DFT results

Q: What does DFT (PBEsol) give for neutral interstitial H in ordered Ge₀.₅Si₀.₅C (#156) (supercell of 36 atoms)?
A: The theoretical widest gap near the Fermi level is 1.760 eV.